Simulation summary

Ti3Cu4Ga2 (space group P-62m, #189) by optB88-vdW => electronic density of states near the Fermi level (within about 0.2 eV) 0.638 states/eV per atom
BaAg2S2 (space group I4_1/amd, #141) by GGA-PBEsol => computed band gap 1.92 eV
Rb2Mg3SiAs4 (space group C222, #21) by GGA-PBEsol (remark: doubtful) => low-frequency dielectric constant 13.8
Sr4BaS5 (space group I4/mmm, #139) by r2SCAN meta-GGA => V/N 28.8 Å^3/atom
RhNiCu (space group P3m1, #156) by r2SCAN meta-GGA => electronic density of states near the Fermi level (within about 0.2 eV) 0.718 states/eV per atom, Fermi velocity averaged over the Fermi surface 4.449 10⁵ m/s, electron spin polarization in an energy window around EF -42.64 %, maximum spin magnetic moment on a single atom 0.850 Bohr magnetons
Pb2MgI6 (space group P-31m, #162) by SCAN+rVV10 => V/N 40.4 Å^3/atom
Hf3ZrCN3 (space group Pmmm, #47) by GGA-PBEsol => ρ_calc 12.11 g/cc, average nearest-neighbor distance 2.259 Å, unit-cell edge length a 3.207 Å, b lattice parameter 4.529 Å, cell length c 6.427 Å, mean distance between the zirconium site and the 6 closest atoms 2.280 Å
Al4PAs3 (space group Amm2, #38) by GGA-PBEsol => V/N 22.2 Å^3/atom
LiInO2 (space group P3m1, #156) by r2SCAN meta-GGA => V/N 11.8 Å^3/atom
InAl3Sb2P2 (space group P3m1, #156), uniaxially strained by +1.5% along [1-100], zero transverse strain by HSE06 hybrid DFT => frequency of the lowest Γ-point optical mode (negative values denote imaginary frequencies) 43.44 cm⁻¹
BaCaF2 (space group C2/m, #12) by r2SCAN meta-GGA => V/N 26.3 Å^3/atom
TiRuAl2 (space group F-43m, #216) by HSE06 hybrid DFT => V/N 14.1 Å^3/atom
Cs2PbZn2O4 (space group C2/m, #12) by GGA-PBEsol => reciprocal of the direction-averaged inverse hole effective mass 2.230 m₀
HfV2C (space group Cmmm, #65) by MACE-MPA-0 (machine-learned potential) => V/N 13.9 Å^3/atom
W4Si3Ge (space group C2/m) by PET-MAD-S 1.6 (machine-learned potential) => G_VRH 81.33 GPa, aggregate Young's modulus Y (VRH) 212.5 GPa, Poisson's ratio from the Hill-averaged bulk and shear moduli 0.306, isotropic aggregate VP 4.848 km/s, transverse elastic wave velocity in the polycrystal 2.560 km/s, Debye temperature ΘD from the average sound velocity 346.1 K
CoCuSn8 (space group C222) by SevenNet-l3i5 (machine-learned potential) => K0 53 GPa
Rh3Al (space group I4/mmm, #139), lattice parameters set to Ag3Al values by DFT-LDA => electronic density of states near the Fermi level (within about 0.2 eV) 1.199 states/eV per atom, Fermi velocity averaged over the Fermi surface 1.911 10⁵ m/s
LaLuScAu3 (space group I4/mmm) by N12 => electronic density of states near the Fermi level (within about 0.4 eV) 0.894 states/eV per atom
Ti4S2Se5Te (space group P3m1, #156) by HSE06+D3(BJ) => electronic density of states near the Fermi level (within about 0.4 eV) 0.212 states/eV per atom
Ca2HfVN4 (space group P2/m, #10), lattice parameters set to Ca2HfTaN4 values by DFT-LDA => electron spin polarization in an energy window around EF 33.06 %, maximum spin magnetic moment on a single atom 0.329 Bohr magnetons
SbAlPAs (space group P-4m2, #115) by rMS-RPBEl => heat of formation 0.05 eV atom⁻¹
Cd2STe (space group P-4m2, #115), uniaxially strained by +3.6% along [100], zero transverse strain by PET-MAD-S 1.6 (machine-learned potential) => E_strained − E_unstrained 7.954 meV/atom, axial stress under uniaxial loading (tensile positive) 2.364 GPa
Ag4SnSb (space group C2/m, #12) by PET-OMAD-S (machine-learned potential) => V/N 19.7 Å^3/atom
CsRbSi2H4 (space group P1, #1) by PET-OMAD-S (machine-learned potential) => V/N 24.6 Å^3/atom